Calculated properties

amorphous InGaZnO4 (a-InGaZnO4), In atom (neighbours O at 2.07, 2.23, 2.23, 2.23 and 2.25 Å; H at 1.87 Å; nearest metal Ga at 3.02 Å; 1.87 Å from the defect) at interstitial H (charge -1; as H on metal; nearest metals Ga at 1.9 Å, In at 1.9 Å, Ga at 3.2 Å, Ga at 3.2 Å and Ga at 3.4 Å); LAK on r2SCAN geometries (remark: such values missed their lab check, which had only other elements; a learned potential made the glass; usually not the lowest form at this charge; includes a lasting rearrangement of the glass); quadrupole coupling C_Q of ¹¹⁵In 172 MHz; field-gradient asymmetry η 0.21